TiNbCu2 in P4/mmm by PET-OMAD-S (machine-learned potential) => frequency of the lowest Γ-point optical mode (negative values denote imaginary frequencies) 144.8 1/cm
tetragonal ordered Sn0.125Ge0.875 in I-42m, No. 121 by r2SCAN+SOC => density of electronic states g(E) within roughly 0.2 eV on either side of the Fermi level 0.011 states/eV per atom
trigonal CaMg5Sb4 in P-3m1, No. 164 by r2SCAN (remark: without LO-TO splitting) => highest phonon wavenumber at q = 0 (without LO–TO splitting) 255 1/cm
tetragonal Li2CdPbO4 in I-42m, No. 121 by HSE06 => cell volume per atom 13.0 Å^3/atom
trigonal Y3PdAg2 in P-3m1, No. 164 by HSE06 => compression modulus 74 GPa
tetragonal V2Mn in I4/mmm, No. 139, -1.5% biaxial strain in (110), no Poisson relaxation by r2SCAN+rVV10 => density of electronic states g(E) within roughly 0.2 eV on either side of the Fermi level 0.449 states/eV per atom, average Fermi velocity 5.394 10⁵ m/s, strain energy 9.560 meV atom⁻¹, ⟨σ_∥⟩ (tension positive) -8.725 GPa
rhombohedral Ga2Al2PSb3 in R3m, No. 160 by MS-B86bl => formation energy per atom -0.17 eV atom⁻¹
monoclinic WTlOBr4 in C2/m, No. 12, ε_biax = +0.8% in the (100) plane by optB88-vdW => density of electronic states g(E) within roughly 0.2 eV on either side of the Fermi level 0.888 states/eV per atom
Nb2Pt3 in Immm by r2SCAN => formation energy per atom -0.73 eV atom⁻¹
orthorhombic Sc4As3Se in Cmmm, No. 65, cell parameters taken from Sc4As3S by PBEsol => resistivity ρ at 300 K 14.6 uOhm cm
rhombohedral ordered In0.4Al0.6As in R3m, No. 160 by r2SCAN => m_h* (harmonic average over directions) 0.199 mₑ
Cu2ScAlSe4 in I-42m, +0.5% biaxial strain in the (001) plane by vdW-DF3-opt1 => strain energy 0.181 meV atom⁻¹, ⟨σ_∥⟩ (tension positive) 0.328 GPa